Calculated properties

crystal & space group & method & remark & mixing energy relative to InSbSeTe$_2$ and InSbSTe$_2$ in the C2/m structure [meV/atom] \\
\hline
monoclinic In2Sb2SeSTe4 & Cm & r2SCANh & doubtful: it includes the strain energy of another functional's geometry & 3.526 \\